## Ge11Si18P3 in P1
r2SCAN meta-GGA results
mean Bader charge (Ge): -0.16 e
mean Bader charge (Si): 0.29 e
mean Bader charge (P): -1.18 e

## Y2Fe15Co2 in R-3m
r2SCAN meta-GGA results
volume: 14 Å³/atom

## C14H10CuN2O8 in P-1
r²SCAN+rVV10 results
Curie Weiss temperature: -0.46 K

## FrP2IO8 in C2/m
r2SCAN meta-GGA results
nearest neighbours (P–O): 1.48 Å
nearest neighbours (I–O): 2.06 Å
nearest neighbours (Fr–O): 3.22 Å

## ScNiCuIn intermetallic in F-43m
r2SCAN meta-GGA results
formation energy: -0.4 eV/atom

## Cr4Mn3 intermetallic in I4/mmm
r2SCAN meta-GGA results
mean Bader basin volume (Cr): 13.7 Å³
mean Bader basin volume (Mn): 14.4 Å³

## Zr6AuSb2 (zirconium gold antimonide) in P-62m
r2SCAN meta-GGA results
remark: metallic, and in good metals electrons carry most of the heat
bulk over shear modulus: 1.95
longitudinal sound speed: 5.01 km/s
transverse sound speed: 2.77 km/s
mean sound speed: 3.08 km/s
Debye temperature: 326 K
minimum lattice thermal conductivity: 0.74 W/(m K)

## LaRhSi (lanthanum rhodium silicide) in P4/nmm
r2SCAN meta-GGA results
permittivity at 633 nm (ε1): 3.6
permittivity at 633 nm (ε2): 13

## TiCuGa intermetallic in P-6m2
r2SCAN meta-GGA results
quadrupole coupling size (Cu): 12.6 MHz
highest NQR line (Cu): 6.28 MHz
field gradient Vzz (Ga): 8.58 ×10²¹ V/m²
field gradient's asymmetry (Ga): 0.01
quadrupole coupling size (Ga): 35.5 MHz
highest NQR line (Ga): 17.7 MHz

## Nb2PdPt6 intermetallic in C2/m
r2SCAN meta-GGA results
states at the Fermi level: 0.51 per eV per atom

## Ca2NF in R-3m
r²SCAN shifted to the HSE06 gap results
refractive index at 589 nm (across c): 2.11
refractive index at 589 nm (along c): 2.10

## BaSeO3 in P2_1/c
r2SCAN meta-GGA results
electron density of states mass: 1.4 m_e
effective density of conduction states at 300 K: 4.1e+19 per cm³
distance to the next conduction band: 0.35 eV
hole mass: 5.6 m_e
hole density of states mass: 11 m_e
effective density of valence states at 300 K: 9.4e+20 per cm³

## LaMgPd2Zn in I-4m2
r2SCAN meta-GGA results
bulk modulus: 85 GPa

## K2CdSn intermetallic in Cmcm
r2SCAN meta-GGA results
electron mass (along c): 0.27 m_e
electron mass (along a): 0.71 m_e
electron mass (along b): 2.0 m_e

## Ba3Ti2VO8 in P-3m1
r²SCAN+U results
electron effective mass: 4.20 m_e

## C9H12Cl2NO4P in P-1
r²SCAN+rVV10 results
field gradient Vzz (P): -8.79 ×10²¹ V/m²
field gradient's asymmetry (P): 0.49
field gradient Vzz (N): -4.65 ×10²¹ V/m²
field gradient's asymmetry (N): 0.06
quadrupole coupling size (N): 2.30 MHz
highest NQR line (N): 1.76 MHz

## RbYNiS3 (rubidium yttrium nickel sulfide) in P2_1/m
r²SCAN+rVV10 results
computed band gap: 0.2 eV

## RbScP2S6 in Fdd2
r²SCAN+rVV10 results
mean Bader charge (Rb): 0.84 e
mean Bader charge (Sc): 1.87 e
mean Bader charge (P): 1.31 e
mean Bader charge (S): -0.89 e

## Sc3MnGa3 intermetallic in C2/m
r2SCAN meta-GGA results
magnetisation: 0.25 T
spin polarisation at Fermi level: -10 %

## NaRh6Si4 (sodium rhodium silicide) in P-6m2
r2SCAN meta-GGA results
electrons per atom (filled shells, Rh 4d): 8.4
band centre from the Fermi level (filled shells, Rh 4d): -2.74 eV
electrons per atom (filled shells, Si 3p): 2.6
band centre from the Fermi level (filled shells, Si 3p): -4.07 eV

## CsMnRhCl6 (cesium manganese rhodium chloride) in P312
HSE06 hybrid DFT results
sizes of the largest moments within atomic spheres (Mn): 4.49 μB

## CeTaO4 in I41/a
r²SCAN+U shifted to the HSE06 gap results
onset of direct absorption at 1 per μm: 3.93 eV
computed onset above band gap: 0.13 eV
onset of direct absorption at 10 per μm: 7.35 eV
direct absorption at 589 nm: 0.00 per μm
efficiency of an ideal solar cell 0.5 μm thick by direct absorption: 0.1 %

## AgAlS2 (silver aluminum sulfide) in P3m1
r²SCAN shifted to the HSE06 gap results
refractive index at 589 nm (across c): 2.65
refractive index at 589 nm (along c): 2.86
measured: AgAlS2 (chalcopyrite, I-42d): refractive index = 2.3

## Ba3Sr3As4P2 in P-62m
r²SCAN+rVV10 results
field gradient Vzz (P): 10.0 ×10²¹ V/m²
field gradient's asymmetry (P): 0.00

## NdRhSi3 (neodymium rhodium silicide) in I4mm
r2SCAN meta-GGA results
bulk modulus: 126 GPa

## Zn3Al2Te6 (zinc aluminum telluride) in R3
r²SCAN+rVV10 results
elastic constant (C11): 67.0 GPa
elastic constant (C12): 26.3 GPa
elastic constant (C13): 18.5 GPa
elastic constant (C33): 91.0 GPa
elastic constant (C44): 18.7 GPa
elastic constant (C14): 0.1 GPa

## La2MgNi in P4/mmm
r2SCAN meta-GGA results
interband ε2 (3 eV): 11
interband ε2 (5 eV): 6.0

## ordered Ta0.75Nb0.25C in Cmmm
r2SCAN meta-GGA results
electrons per atom (filled shells, Ta 5d): 3.7
electrons per atom (filled shells, Nb 4d): 3.9
electrons per atom (filled shells, C 2p): 3.4
band centre from the Fermi level (filled shells, C 2p): -4.91 eV

## RbLaO2 (rubidium lanthanum oxide) in R-3m
r2SCAN meta-GGA results
r2SCAN gap without the coupling: 3.87 eV

## Ca2BN2H in Pnma
r2SCAN meta-GGA results
distance to the next valence band: 0.06 eV

## K2Cu2GeS4 in P2/c
r2SCAN meta-GGA results
shear modulus: 17.8 GPa
Young's modulus: 46.0 GPa
Poisson ratio: 0.29
density: 3.49 g/cm³
hydrostatic bulk modulus: 37.1 GPa
universal anisotropy index: 0.88

## Sr2Au4In3Al intermetallic in P-4m2
r2SCAN meta-GGA results
plasma frequency: 5.00 eV
rms Fermi velocity: 7.43 ×10⁵ m/s
resistivity times mean free path: 15.1 ×10⁻¹⁶ Ω m²
lowest plasma frequency: 3.54 eV
highest plasma frequency: 5.58 eV
resistivity times mean free path along best axis: 11.8 ×10⁻¹⁶ Ω m²